Within HSE06, beryllium on the aluminum site complexed with a nitrogen monovacancy in w-AlN (charge -1, spin 1/2, about Cs symmetry, nucleus: N with 4 Al at 1.88 to 1.90 Å, 1.9 Å from the atom with the most spin) is found to have a nitrogen-14 hyperfine interaction tensor eigenvalue closest to zero of 15.9 MHz, a ¹⁴N A-tensor eigenvalue of intermediate magnitude of 16.2 MHz, an A(¹⁴N) principal value (largest in magnitude) of 20.6 MHz and a core-polarization correction to the ¹⁴N Fermi-contact hyperfine coupling of -1.06 MHz.